DFT results

rVV10 run on Ti2PdS6 (space group P-1) (remark: doubtful) finished: mean electron mass = 0.49 electron masses
DFT-HSE06 run on (001)-oriented YScIr surface (space group Pnma), 12.8 Å slab finished: work function = 2.95 eV
DFT-HSE06 run on SrCuO6I (space group P312), neutral O self-interstitial, relative to the pure elements, supercell of 27 atoms (remark: doubtful: two programs disagree under PBEsol) finished: defect formation energy = 1.54 eV
SG4 run on Sn4SeTe3 (space group Cmmm), neutral Se-on-Te antisite (site 2 of 2), 32-atom cell, from the pure elements finished: defect formation energy = -0.33 eV
DFT-HSE06 run on SrAu2ZnSn (space group I-4m2) (remark: doubtful: it includes the strain energy of another functional's geometry) finished: energy of formation = -0.51 eV per atom
PET-OMat-S (machine-learned potential) run on (110)-oriented ScZr2Bi surface (space group Cmcm), 8.3 Å slab finished: surface energy = 1.43 J/m²
DFT-r2SCAN run on (10-10)-oriented InAl2P2As surface (space group P6_3mc), 3.5 Å slab finished: surface energy = 0.56 J/m²
r2SCAN+D3(BJ) run on (010)-oriented AgOF surface (space group C2/m), 9.6 Å slab finished: calculated smallest direct gap = 0.332 eV
DFT (LDA) run on martensitic NbCo2Sn, neutral Nb vacancy (14-fold site), supercell of 32 atoms finished: density of states within about 0.4 eV of the Fermi level = 0.916 states/eV per atom, spin polarisation near the Fermi level = -8.09 %, net spin moment of the cell = 7.086 μB, largest spin moment on one atom = 0.759 μB
SCAN+rVV10 run on ZrInTe (space group P4/nmm), P substituting for Te, 1 in 8 (remark: doubtful: it includes the strain energy of another functional's geometry) finished: substitution energy = 0.36 eV
r2SCAN+rVV10 run on Ir3Ni7 (space group C2/m) (remark: doubtful: it includes the strain energy of another functional's geometry) finished: energy of formation = 0.08 eV per atom
DFT-HSE06 run on Zr4Ti3N7 (space group P-1) finished: density of states within about 0.4 eV of the Fermi level = 0.300 states/eV per atom
rVV10 run on SnS (space group P4/m) finished: lattice constant a = 10.85 Å, lattice constant c = 3.929 Å
AM05 run on YCuIn (space group P31m), Au at the Cu position (next to 3 In and 6 Y), 1 out of 9 (remark: doubtful: it includes the strain energy of another functional's geometry) finished: substitution energy = -1.14 eV
DFT-HSE06 run on Sc3SiSe (space group P2_1/m) (remark: doubtful: it includes the strain energy of another functional's geometry) finished: energy of formation = -1.07 eV per atom
DFT-PBEsol run on Mg2Rh3In (space group P4/mmm) finished: volume = 15.2 Å³ per atom